DFT results

Task: estimate the r²SCAN result for NaCaTi3NbV2Co6Sb8 in Pm.
Answer: maximum local magnetic moment 0.55 μ_B and J_s 0.00 T

Task: estimate the GGA-PBEsol result for tetragonal Pd₂AgSi₃Sb₂P₆ in I4̄2m.
Answer: shear modulus μ 45 GPa and elastic modulus (E) 117 GPa

Q: What does HSE06 give for triclinic Y₄Si₃H₄Br₄F₁₀ in P1̄?
A: The computed min. direct gap is 3.19 eV and the computed band gap in the presence of spin-orbit coupling is 3.17 eV.

Q: What does r²SCAN give for tetragonal Pt₂ZrO₄ (001) in I4₁/a?
A: The WF is 6.0 eV.

Q: What does r²SCAN give for MoAlGe in Fdd2?
A: The magnetic moment is 0.0 μ_B/atom.

Task: estimate the r2SCAN+rVV10 result for Ag2MgSiTe4 in I-4 (temperature: 600, phases: crystal).
Answer: AIMD crystal volume at 600 K 31.16 Å3/atom

Q: What does G₀W₀@r2SCAN give for CaIn3F8 in Pm-3m?
A: The reduction in band dispersion at E_F by G₀W₀ corrections to r²SCAN is 4 %, the G0W0 occupied bandwidth (r2SCAN starting point) is 2.79 eV and the quasiparticle renormalization factor Z at E_F from G₀W₀ on top of r²SCAN is 0.54.

Q: What does r2SCAN+rVV10 give for the (111) surface of ScSbTe in P4/nmm?
A: The WF is 4.4 eV.

Task: estimate the r²SCAN result for tetragonal CaTiAu₂Sn₂ (100) in I4̄2d.
Answer: γ_surf 1.1 J/m^2

Q: What does HSE06 give for CaTh2CuAs3Te in C2?
A: The computed min. direct gap is 1.11 eV.

Q: What does r²SCAN give for hexagonal TiGe₂ (224̄3) in P6₂22?
A: The γ_surf is 1.4 J/m^2.

Task: estimate the Boltzmann equation in PET-MAD, on a structure that the potential relaxed and DFT didn't result for cubic ordered MgSe₀.₅S₀.₅ in Fd3̄m (temperature: 300).
Answer: relative contribution of four-phonon processes to the scattering of heat-carrying modes at 300 K, from the Boltzmann transport equation with a machine-learned potential 6.6 %, MFP below which phonons contribute 50% of κ_lat at 300 K (ML potential, BTE) 56.4 nm, MLIP lattice thermal conductivity in the a direction at 300 K from the phonon BTE 5.58 W/m·K, κ_L along b at 300 K (BTE, MLIP) 5.58 W/m·K and lattice thermal conductivity κ_L in the c direction at 300 K from the phonon BTE with a machine learning interatomic potential 5.58 W/m·K

Task: estimate the r2SCAN+U result for tetragonal CrGeRuO₆ in P4₂nm.
Answer: ρ_calc 5.96 g/cm3 and energy relative to the most stable decomposition products 15 meV/atom

Task: estimate the r²SCAN result for Ni3CoO7 in P-1.
Answer: maximum local magnetic moment 0.78 μ_B, J_s 0.12 T and magnitude of the spin polarization at the Fermi level 100 %

Q: What does r²SCAN give for cubic Mg₂CoH₆ in Fm3̄m (remark: the magnetic order is undecided)?
A: The maximum local magnetic moment is 0.41 μ_B, the J_s is 0.11 T, the magnitude of the spin polarization at the Fermi level is 11 % and the lowest energy among non-FM spin configurations, referenced to FM is 2 meV per magnetic atom.

Q: What does r²SCAN give for orthorhombic CoBe₂Al₄ in Cmcm?
A: The highest zone-centre vibrational wavenumber excluding the longitudinal-optical (LO) shift is 497 cm^-1 and the min. optical phonon freq. is -2 cm^-1.

Q: What does r²SCAN give for rhombohedral NaLaAlSbO₆ in R3 (temperature: 300, grain: 20)?
A: The κ_L along the highest-κ direction at 300 K (r2SCAN, BTE) is 3.86 W/m·K, the average lattice thermal conductivity κ_L at 300 K without isotope scattering (Boltzmann transport equation, r2SCAN) is 3.52 W/m·K, the four-phonon contribution to the total scattering rate of heat-carrying phonons at 300 K (BTE, r2SCAN) is 17.4 %, the phonon mean free path at which the normalized cumulative κ_L reaches 0.5 (BTE with r2SCAN, T = 300 K) is 3.1 nm, the BTE-calculated LTC along the a axis at 300 K using r2SCAN is 3.34 W/m·K and the b-axis κ_l at T = 300 K obtained by solving the BTE with the r²SCAN functional is 3.34 W/m·K.

Task: estimate the r²SCAN result for rhombohedral HfWC₂ in R3̄m.
Answer: formation energy from the elements -0.5 eV per atom

Q: What does DD-r2SCANH with spin-orbit coupling give for orthorhombic RuOsSi₄ in Cmce?
A: The computed bandgap is 1.2 eV.

Task: estimate the r2SCAN+rVV10 result for tetragonal Li₂BaGeTe₄ in I4̄2m.
Answer: magnetic moment 0.0 μ_B/atom

Task: estimate the r²SCAN result for cubic CdBe₃Se₄ in P4̄3m.
Answer: formation energy from the elements -0.8 eV per atom

Q: What does r2SCAN+rVV10 give for SnONH in C2/m?
A: The fully quasi-harmonic mean linear thermal expansivity at T = 300 K computed with r2SCAN is 7.1 10⁻⁶/K, the fraction of the positive contribution to thermal expansion canceled by modes with negative Grüneisen parameters at 300 K (r2SCAN) is 3 %, the lowest principal thermal expansivity at 300 K from r²SCAN is 4.3 10⁻⁶/K and the largest principal value of the r²SCAN thermal expansion tensor at 300 K is 11.4 10⁻⁶/K.

Task: estimate the r²SCAN result for Zr3TiTa16N24 in C2/m.
Answer: bulk modulus 297 GPa

Q: What does r²SCAN give for rhombohedral Ti₃Mo₃Si₂ in R32?
A: The bulk modulus is 197 GPa.

Task: estimate the r²SCAN result for rhombohedral AgTe₃ (112̄6) in R3̄m.
Answer: WF 4.8 eV

Q: What does r2SCAN+rVV10 give for monoclinic Ba(IO₃)₂ in P2₁/c?
A: The shear modulus μ is 13.1 GPa and the elastic modulus (E) is 33.2 GPa.

Task: estimate the r²SCAN result for triclinic AgAlSi₂AsP₃ (111) in P1 (remark: may be polar).
Answer: γ_surf 0.8 J/m^2

Task: estimate the r2SCAN+U result for triclinic Ni₇GeO₁₂ in P1.
Answer: atomic volume 9 Å3/atom

Task: estimate the r²SCAN result for Sr8Be2GeSi5B4O28 in P-4.
Answer: magnetic moment 0.0 μ_B/atom

Task: estimate the r²SCAN result for Na2GeS3 in Cmc21.
Answer: energy separation to the next conduction band at the CBM 0.33 eV, smallest energy separation to the next band among states near the valence band maximum 0.00 eV, minimum eigenvalue of the hole effective-mass tensor 1.07 m₀, largest principal effective mass of holes 2.31 m₀, depth of the highest opposite-spin valence state below the valence band maximum 0.00 eV and vertical energy spacing from the valence band edge to the next band below 0.00 eV

Q: What does Boltzmann equation in PET-MAD, on a structure that the potential relaxed and DFT didn't give for orthorhombic ZnSnN₂ in Pmc2₁ (temperature: 300)?
A: The off-diagonal share of the lattice thermal conductivity at 300 K in an MLIP-based BTE calculation is 0.16 %, the relative contribution of four-phonon processes to the scattering of heat-carrying modes at 300 K, from the Boltzmann transport equation with a machine-learned potential is 5.5 %, the MFP below which phonons contribute 50% of κ_lat at 300 K (ML potential, BTE) is 271.7 nm, the MLIP lattice thermal conductivity in the a direction at 300 K from the phonon BTE is 61.52 W/m·K, the κ_L along b at 300 K (BTE, MLIP) is 48.87 W/m·K and the lattice thermal conductivity κ_L in the c direction at 300 K from the phonon BTE with a machine learning interatomic potential is 55.19 W/m·K.

Task: estimate the r²SCAN result for tetragonal La₄AsS₃ in I4/mmm.
Answer: smallest principal value of ħω_p 4.75 eV, E_p,mid/E_p,max of the three principal plasma energies 1, solar absorptivity of a planar surface 49 %, visible light transmission (VLT) at 200 nm film thickness 4 %, plasmonic quality factor −ε_1/ε_2 at 555 nm 0.00 and optical reflectance for 555 nm light 15 %